## YCu2Ga5 [Immm]
r2SCAN results
distance between the nearest copper and gallium atoms: 2.38 Å
distance between the nearest yttrium and copper atoms: 3.10 Å

## Tl2CeAcS4 [P2/m]
HSE06 results
calculated minimum direct energy gap: 2.81 eV

## Ca3Mn2O7 [Cmcm]
r2SCAN+U results
max. atomic-sphere spin moment m_s: 2.51 μ_B
stabilization energy of the best altermagnetic state over the best competing magnetic state: -0.3 meV per magnetic atom

## Ir2GeSb [Pmc21]
r2SCAN results
bare conduction-electron plasma energy E_p: 3.62 eV
lowest of the three principal unscreened plasma energies: 2.62 eV
first (lowest) plasmon energy: 21.59 eV
solar absorptivity of the opaque material: 53 %
fraction of daylight transmitted by a 10-nm-thick film: 22 %
hyperbolic window width: 0.03 eV

## SrZnNiF6 [P-31c]
r2SCAN+U results
11 component of the elastic stiffness tensor in Voigt notation: 119 GPa
12 component of the elastic stiffness tensor in Voigt notation: 66.6 GPa
13 component of the elastic stiffness tensor in Voigt notation: 60.5 GPa
33 component of the elastic stiffness tensor in Voigt notation: 88.9 GPa
44 component of the elastic stiffness tensor in Voigt notation: 39.5 GPa
15 component of the elastic stiffness tensor in Voigt notation: 13.1 GPa

## NpNi2 [Fd-3m]
r2SCAN results
average Np Bader charge: 0.98 e
average Ni Bader charge: -0.49 e

## MnRhPtIn [I-4m2]
r2SCAN results
g(E_F): 0.17 per eV per atom

## huntite-type GdGa3(BO3)4
r2SCAN results
hull distance: 0.0 meV atom⁻¹
E_coh per atom: 6.15 eV/atom
density ρ: 5.17 g/cm3

## CrNiSi [Pnma]
r2SCAN results
max. atomic-sphere spin moment m_s: 2.96 μ_B
stabilization energy of the best altermagnetic state over the best competing magnetic state: -61 meV per magnetic atom

## C22H12S2 [P1]
r2SCAN+rVV10 results
electron occupation of the 2p subshell per carbon atom: 3.0
electron occupation of the 1s subshell per hydrogen atom: 0.7
H 1s-band center vs. VBM (occupied states): -6.77 eV
electron occupation of the 3p subshell per sulfur atom: 3.9
S 3p-band center vs. VBM (occupied states): -4.46 eV

## YGa2BO6 [C2/c]
r2SCAN results
density ρ: 4.87 g/cm3

## SrPtAl9 [P63/mmc]
r2SCAN results
electron occupation of the 5d subshell per platinum atom: 9.0
occupied Pt 5d band centre relative to E_F: -5.27 eV
electron occupation of the 3p subshell per aluminum atom: 2.2
occupied Al 3p band centre relative to E_F: -3.86 eV

## Na2LiAlH6 [R-3]
r2SCAN shifted to the HSE06 gap results
long-wavelength refractive index: 1.79
ion-clamped dielectric constant: 3.22
refractive index at a wavelength of 589 nm: 1.84
Δn (long-wavelength limit): 0.003
double refraction for 589 nm light: 0.004
V-number: 25

## Ba2Pt4AgGa3 [P-4m2]
r2SCAN results
principal component of the electric field gradient at the barium site: -1.66 ×10²¹ V/m²
Ba-site field-gradient asymmetry parameter: 0.08
abs(C_Q) for Ba: 9.47 MHz
highest Ba NQR frequency: 4.74 MHz
principal component of the electric field gradient at the silver site: 3.18 ×10²¹ V/m²
Ag-site field-gradient asymmetry parameter: 0.00

## Sn3GeSe4 [Pmn21]
r2SCAN+rVV10 results
density-of-states mass of conduction electrons: 1.1 m₀
effective density of states at the conduction band edge at 300 K: 3e+19 cm⁻³
energy distance from the lowest conduction band to the next: 0.00 eV
hole mass: 0.18 m₀
hole DOS effective mass: 0.45 m₀
300 K effective density of valence-band states N_V: 7.5e+18 cm⁻³

## PbTeF6 [P21/c]
r2SCAN results
⟨V_Bader⟩(Pb): 21.3 Å^3
⟨V_Bader⟩(Te): 14.5 Å^3
⟨V_Bader⟩(F): 14.5 Å^3

## ordered ZrSb0.5P0.5 [P63/mmc]
r2SCAN results
electron occupation of the 4d subshell per zirconium atom: 3.2
occupied Zr 4d band centre relative to E_F: -2.72 eV
electron occupation of the 5s subshell per antimony atom: 1.5
occupied Sb 5s band centre relative to E_F: -9.65 eV
electron occupation of the 5p subshell per antimony atom: 3.6
occupied Sb 5p band centre relative to E_F: -2.87 eV

## RbK2MgBr5 [Immm]
r2SCAN+rVV10 results
ΔH_f: -1.88 eV/atom

## Cs2LiInSb2 [Ibam]
r2SCAN+rVV10 results
⟨V_Bader⟩(Cs): 41.4 Å^3
⟨V_Bader⟩(Li): 4.5 Å^3
⟨V_Bader⟩(In): 24.8 Å^3
⟨V_Bader⟩(Sb): 52.2 Å^3

## Ta2Nb5W [I4/mmm]
r2SCAN results
modulus of elasticity in shear: 41.0 GPa
modulus of elasticity in tension: 115 GPa
Poisson coefficient: 0.40
density ρ: 11.8 g/cm3
incompressibility K: 197 GPa
elastic anisotropy (universal index): 0.75

## ordered Sr1.5Ca3.5Ag2 [C2/m]
r2SCAN results
g(E_F): 0.83 per eV per atom

## PdAuSb4 [P21/c]
r2SCAN results
ω_p: 4.07 eV
RMS Fermi velocity: 5.82 ×10⁵ m/s
ρλ: 18.6 ×10⁻¹⁶ Ω m²
minimum plasma energy ħω_p: 3.92 eV
Drude plasma energy (maximum over directions): 4.18 eV
ρ × λ (best axis): 17.3 ×10⁻¹⁶ Ω m²

## Pb3MgTa2O9 [P-3m1]
r2SCAN results
principal component of the electric field gradient at the magnesium site: -0.113 ×10²¹ V/m²
Mg-site field-gradient asymmetry parameter: 0.00
abs(C_Q) for Mg: 0.546 MHz
highest Mg NQR frequency: 0.164 MHz
principal component of the electric field gradient at the tantalum site: 1.81 ×10²¹ V/m²
Ta-site field-gradient asymmetry parameter: 0.00

## CsReH2Br8 [C2/m]
r2SCAN+rVV10 results
total magnetic moment per atom: 0.17 μ_B/atom

## CsK2CuO2 [Pnnm]
r2SCAN results
density-of-states mass of conduction electrons: 0.89 m₀
effective density of states at the conduction band edge at 300 K: 2.1e+19 cm⁻³
energy distance from the lowest conduction band to the next: 1.05 eV
hole mass: 12 m₀
hole DOS effective mass: 17 m₀
300 K effective density of valence-band states N_V: 1.7e+21 cm⁻³

## LuSb2O4Cl [P4/mmm]
r2SCAN results
distance between the nearest antimony and oxygen atoms: 2.15 Å
distance between the nearest lutetium and oxygen atoms: 2.32 Å
distance between the nearest antimony and chlorine atoms: 3.29 Å

## TlPuS2 [R-3m]
r2SCAN+rVV10 results
atomic volume: 26.9 A^3/atom

## C24H18N6 [P-1]
HSE06 results
calculated E_g: 0.49 eV

## Ti2Rh6B [Fm-3m]
r2SCAN results
bulk modulus: 251 GPa

## YScPd6 [P4/mmm]
r2SCAN results
principal component of the electric field gradient at the yttrium site: 0.09 ×10²¹ V/m²
Y-site field-gradient asymmetry parameter: 0.00
principal component of the electric field gradient at the scandium site: -0.14 ×10²¹ V/m²
Sc-site field-gradient asymmetry parameter: 0.00
abs(C_Q) for Sc: 0.735 MHz
highest Sc NQR frequency: 0.157 MHz

## BaSr5S6 [C2/m]
r2SCAN+rVV10 results
hull distance: 11 meV atom⁻¹
E_coh per atom: 5.01 eV/atom
density ρ: 3.78 g/cm3

## LaRuGa3 [Pm-3m]
r2SCAN results
Ru magnetic moment: 0.07 μ_B